Computed values

r²SCAN run on WC [P-6m2, No. 187], WC-type structure, under a constant hydrostatic pressure of 4 GPa, in shear on (0001) along [1-100], other stresses relaxed, stress and strain counted from the hydrostatic state finished: ΔH_strain at 1.4% shear strain = 2.1 meV per atom, ΔH_strain at 3.5% shear strain = 12.8 meV per atom, ΔH_strain at 7% shear strain = 50.6 meV per atom, ΔH_strain at 10.5% shear strain = 110.9 meV per atom, ΔH_strain at 12.2% shear strain = 148.0 meV per atom, ΔH_strain at 14% shear strain = 188.2 meV per atom